First-principles data

Crystal & Symmetry & Case & Theory & Result & measured \\
\hline
Al1 Nb1 & Fd-3m, no. 227 & with the lattice vectors of WAl & HSE12 & min. optical phonon freq. at Γ (imag. as negative) 251.6 cm-1 & - \\
GaAl5PAs5 & P3m1 & +2.4% biaxial strain in the (0001) plane, other dimensions held & DFT-PBEsol & min. optical phonon freq. at Γ (imag. as negative) 42.44 cm-1 & - \\
cesium zirconium chloride & P-3m1, no. 164 & +1% [1-100] uniaxial strain & DFT-r2SCAN & min. optical phonon freq. at Γ (imag. as negative) 43.16 cm-1 & - \\
CaRhSn & P4/nmm & - & DFT-r2SCAN & min. optical phonon freq. at Γ (imag. as negative) 93.44 cm-1 & - \\
Pb2 Pt3 Si1 Ti3 & P3m1, no. 156 & - & DFT-PBEsol & min. optical phonon freq. at Γ (imag. as negative) 53.51 cm-1 & - \\
litharge (lead(II) oxide) & - & - & r²SCAN+rVV10 & min. optical phonon freq. at Γ (imag. as negative) 86.15 cm-1; average lattice thermal conductivity at 300 K 7.994 W/m-K; κ_lat ⊥ c at 300 K 11.00 W/m-K; c-axis phonon thermal conductivity κ_ph at T = 300 K 1.979 W/m-K; directionally averaged lattice thermal conductivity at 300 K without isotope scattering 8.004 W/m-K & PbO (phase not stated): thermal conductivity 2.9 W/(m K) (polycrystal, 311 K), thermal conductivity 2.77 W/(m K) (ceramic, 311 K, not fully dense, bulk density 7.98 g/cm3, high vacuum apparatus) \\
Al1 Ga2 N2 P1 & Imm2, no. 44 & biaxial ε_∥ = +1.5%, (100) plane & DFT-PBEsol & min. optical phonon freq. at Γ (imag. as negative) 150.4 cm-1 & - \\
ordered Sn0.2Si0.8 & Imm2, no. 44 & - & DFT-r2SCAN & min. optical phonon freq. at Γ (imag. as negative) 69.99 cm-1; average lattice thermal conductivity at 300 K 41.30 W/m-K; directionally averaged lattice thermal conductivity at 300 K without isotope scattering 44.75 W/m-K & - \\
ordered Sn0.6Si0.4 & R-3m, no. 166 & - & DFT-r2SCAN & min. optical phonon freq. at Γ (imag. as negative) 33.41 cm-1 & - \\
Pr1 Rh1 Si1 & P4/nmm, no. 129 & - & PET-OMat-S (machine-learned potential) & min. optical phonon freq. at Γ (imag. as negative) 102.6 cm-1 & - \\
Au1 Cs1 F6 Zr1 & C2, no. 5 & - & DFT-r2SCAN & min. optical phonon freq. at Γ (imag. as negative) -146.7 cm-1; one-third of the trace of the high-frequency dielectric tensor 2.180; orientationally averaged refractive index in the long-wavelength limit 1.476 & - \\
Nb3 Ru1 & Fm-3m, no. 225 & external pressure of 15 GPa & DFT-HSE06 & min. optical phonon freq. at Γ (imag. as negative) 224.2 cm-1 & - \\
hcp titanium & - & (10-10) plane strained biaxially by +2.4%, remaining dimensions unchanged & GFN1-xTB (tight binding) & min. optical phonon freq. at Γ (imag. as negative) 144.0 cm-1 & - \\
Fe1 Ni1 Pt2 & P4/mmm, no. 123 & biaxial ε_∥ = +0.5%, (001) plane & DFT-r2SCAN & min. optical phonon freq. at Γ (imag. as negative) 102.3 cm-1 & - \\
Er3 Sb2 Te1 & P-3m1, no. 164 & - & PET-OMat-S (machine-learned potential) & min. optical phonon freq. at Γ (imag. as negative) 61.59 cm-1 & - \\
Be2 Cd3 S4 Te1 & R3m, no. 160 & - & PET-OMat-S+D3(BJ) (machine-learned potential) & min. optical phonon freq. at Γ (imag. as negative) 23.27 cm-1 & - \\